Computed values

- WGeSi(110) surface (I4mm), 6.9 Å film: rev-vdW-DF2 density of states within about 0.2 eV of the Fermi energy 0.654 states/eV per atom
- ordered Zr0.5Ti0.5Si2(010) surface (Amm2), 5.4 Å film: PBE density of states within about 0.2 eV of the Fermi energy 0.769 states/eV per atom
- LuAuSn, (110) film, about 7 Å thick, with Hg for the outermost Au: LDA density of states within about 0.2 eV of the Fermi energy 0.594 states/eV per atom
- C40 TaSi2 (P6422), (0001) surface, 6.6 Å film: vdW-DF2 density of states within about 0.2 eV of the Fermi energy 0.867 states/eV per atom
- VMoH (Cm), (010) surface, 7.9 Å film: AM05 density of states within about 0.2 eV of the Fermi energy 0.616 states/eV per atom
- niobium diselenide (P63/mmc), sheet, 3 layers: PBE+D3(BJ) density of states within about 0.2 eV of the Fermi energy 0.625 states/eV per atom
- HfTiSi4 (Amm2): PBE density of states within about 0.2 eV of the Fermi energy 0.238 states/eV per atom
- MgAg3, (111) film, about 9 Å thick, with Li for the outermost Ag: PBEsol (remark: doubtful) density of states within about 0.2 eV of the Fermi energy 0.467 states/eV per atom
- alpha-zirconium (P63/mmc): PW91 density of states within about 0.2 eV of the Fermi energy 1.038 states/eV per atom, average Fermi velocity 2.854 10⁵ m/s
- ordered Ba0.5Sr0.5(010) surface (Cmmm), 6.7 Å film: PBE density of states within about 0.2 eV of the Fermi energy 1.401 states/eV per atom
- NbWS4 (Cm), sheet, 1 layer: optB88-vdW density of states within about 0.2 eV of the Fermi energy 0.461 states/eV per atom
- W2MoSi6 (C2/m), (100) surface, 5.9 Å film: PBE density of states within about 0.2 eV of the Fermi energy 0.466 states/eV per atom
- VNbC2 (P-6m2), (11-20) surface, 7.6 Å film: r2SCAN density of states within about 0.2 eV of the Fermi energy 0.677 states/eV per atom
- In2Au3Sb5(11-20) surface (R3m), 6.7 Å film: PBEsol (remark: doubtful) density of states within about 0.2 eV of the Fermi energy 0.276 states/eV per atom
- HfPtSi2(010) surface (Pmc21), 20.4 Å film: r2SCAN density of states within about 0.2 eV of the Fermi energy 0.490 states/eV per atom
- IrCoGeSi(001) surface (P21), 9.6 Å film: r2SCAN density of states within about 0.2 eV of the Fermi energy 0.712 states/eV per atom